## CdPb3Se3Sn2Te3 (Amm2, #38)
WC results
remark: doubtful: it includes the strain energy of another functional's geometry
mixing energy relative to Pb3CdSn2Te6 and Pb3CdSn2Se6 in the Cmmm structure: 23.43 meV atom⁻¹

## cubic perovskite barium lithium fluoride
SevenNet-l3i5 (machine-learned potential) results
mean atomic volume: 13.4 Å^3/atom

## ordered InBr0.25Cl0.75 (Cm, #8)
PBE results
average high-frequency dielectric constant: 5.930
polarization-averaged long-wavelength refractive index: 2.435

## LaO8Ta2Y (P2, #3)
PBEsol results
directionally averaged hole effective mass (harmonic mean): 2.224 m_0

## Au (Fm-3m), (111) surface, 11.8 Å film
revPBE+D3(BJ) results
remark: doubtful: it includes the strain energy of another functional's geometry
specific surface energy: 1.82 J m-2
experiment: Au (fcc, Fm-3m): mean surface energy 1.4 J/m²

## (100) BrHOPb surface (Pnma, #62), d_slab = 3.6 Å
r2SCAN results
slab thickness d between the centres of the outermost atoms: 4.529 Å
minimum distance between any two atoms: 0.970 Å

## (110) zincblende Si0.5Ge0.5 surface, H-capped slab of thickness 7.9 Å
PBE results
E_vac − E_CBM: 3.33 eV

## CGe2Si3 (Cm, #8), B substitutional on C (site 1 of 2), on 1 of 6 sublattice sites
r2SCAN results
energy of substitution: -0.60 eV

## Hg4O8STe (P2, #3)
rev-vdW-DF2 results
formation energy: -0.82 eV/atom

## NaNb2O5 (Cmmm, #65)
PBEsol results
a: 4.058 Å
lattice parameter b: 12.26 Å
lattice parameter c: 3.899 Å
mass density: 4.945 g/cm^3
average nearest-neighbor distance: 2.072 Å
average distance from Na to its 12 nearest neighbors: 2.802 Å

## ordered CdS0.75Se0.25 (P3m1, #156), neutral Cu interstitial, 32-atom host supercell
PBEsol results
calculated largest eigenvalue gap in the neighborhood of the Fermi level: 0.469 eV
calculated highest occupied to lowest unoccupied eigenvalue gap: 0.000 eV

## Sb2Se2Te (R3m, #160), sheet, thickness of 3 layers
PBE0@PBE results
remark: doubtful
E_vac − E_CBM: 5.04 eV